DFT results

r2SCAN+rVV10//rev-vdW-DF2 run on H scission step SiH3OC(CH3)(CHC(CH3)(O))* → SiH2OC(CH3)(CHC(CH3)(O))* + H* on the (321) facet of Mo (remark: the same calculation in rev-vdW-DF2 missed its lab check; it probably has a faster way to split) finished: energy of the transition state relative to the gas-phase reactant = -4.57 eV
rev-vdW-DF2 run on the reaction O2* → 2 O* on Ru(10-15) precovered with 8.9 O per nm², 1.35 nm² cell (remark: this method missed its lab check on clean surfaces' barriers; the layer rearranges into a higher form than its reference, and a lower one may exist; the search may have missed a lower arrangement of the layer; any barrier to entering the layer is left out) finished: energy of the transition state relative to the gas-phase reactant = -1.32 eV